Simulation summary

We ran r2SCAN + Boltzmann transport with a constant mean free path on Zr₅CuBi₃ [P6₃/mcm, #193] (relaxed using the r2SCAN functional) (remark: not checked against measurements) and found that its transverse Lorentz-force magnetoresistance Δρ/ρ (mean over three axes, B × MFP = 100 T nm) is 3.1 %, its transverse Lorentz-force magnetoresistance Δρ/ρ (mean over three axes, B × MFP = 1000 T nm) is 59 %, its longitudinal orbital magnetoresistance Δρ/ρ at Bℓ = 100 T nm, averaged over three axes is 1.5 % and its longitudinal orbital magnetoresistance Δρ/ρ at Bℓ = 1000 T nm, averaged over three axes is 20 %.
We ran DFT-r2SCAN on an O atom (bonded to 2 In and 1 Ga; 2.89 Å from the defect) at interstitial H (charge -1; as a hydroxyl; nearest metals Zn at 2.3 Å, Ga at 2.4 Å, Ga at 2.4 Å, In at 2.8 Å and In at 3.2 Å) in In-Ga-Zn oxide (amorphous, 1:3:2 metal atomic ratio) (remark: such values missed their lab check; a learned potential made the glass; metals trap two of the electrons, and in HSE06 such forms are almost never as stable as charge +1; includes a lasting rearrangement of the glass) and found that its ¹⁷O quadrupole coupling constant (C_Q) is 5.70 MHz and its asymmetry parameter of the nuclear quadrupole interaction is 0.40.
When interstitial H diffusion in nickel [Fm-3m, #225] (ferromagnetic state) is calculated with r2SCAN on rescaled RPBE geometries (remark: the same calculation in RPBE missed its lab check on activation energies; this functional tends to overestimate metals' moments), the 3D migration energy barrier Em without zero-point correction is 0.40 eV and the energy barrier to diffusion in 3D with zero-point vibrational energy from RPBE is 0.45 eV.
We ran RPBE on rescaled r2SCAN geometries on a free-standing 0.64 nm thick (001) film of rhodium silicide [Pnma, #62] (atomic layers: 8, termination: Si on Rh (both faces), unrelaxed first interlayer spacing: 0.93 Å, temperature: 300 K, current direction: [010]) (remark: not checked against measurements) and found that its ballistic Landauer conductance per width is 4.09 G₀/nm, its ballistic conductance per unit area is 0.492 ×10¹⁵ S/m², its (G_bal/A)/(G_bal/A)_bulk is 1.35 and its conductivity relative to bulk at the same constant relaxation time is 1.46.
We ran DFT-PBEsol on polar orthorhombic (Pca21) ZrO2 ((101) film at -3% biaxial strain) (remark: not checked against measurements) and found that its cell parameter a is 5.259 Å, its unit-cell parameter b is 4.899 Å and its lattice parameter c is 5.064 Å.
We ran detailed balance with unit sticking on r2SCAN+rVV10//rev-vdW-DF2 on Al(CH3CH(CH2)CH3)2(CH2CHCH2) adsorbed on Al/Rh-terminated RhAl(110) (remark: the same calculation in rev-vdW-DF2 missed its lab check on binding energies; a bond is so stretched that an adsorbate may be little more than its pieces) and found that its log10 k_des (s⁻¹) at 200 °C is -11.9, its log10 k_des (s⁻¹) at 300 °C is -6.5 and its log10 k_des (s⁻¹) at 400 °C is -2.8.
When LaPdSb₂ [P4/nmm, #129] (relaxed using the r2SCAN functional) is calculated with DFT-HSE06 (remark: without dispersion, so weakly bound layers or chains may lie too far apart), the ρ₀λ product along a (constant mean free path approximation) is 14.0 ×10⁻¹⁶ Ω m², the ρλ along the c axis at constant λ is 61.4 ×10⁻¹⁶ Ω m² and the resistivity × mean free path (constant MFP, based on direction-averaged conductivity) is 18.8 ×10⁻¹⁶ Ω m².
We ran PBE0-D3(BJ)/SMD//B3LYP-D4 on the aqueous cleavage of the Si-Sb bond of SiH2(OH)-SbH2 (a cluster model of antimony-doped silicon) by HF2⁻ (extra explicit waters: 3, etchant: 1 M, mechanism: associative) (remark: this method missed its lab check; the vibrations don't confirm a saddle) and found that its Gibbs free energy change at 25 °C from the separated reactants to transition state 1 (Si-F bond-forming step) is 50.3 kJ mol⁻¹.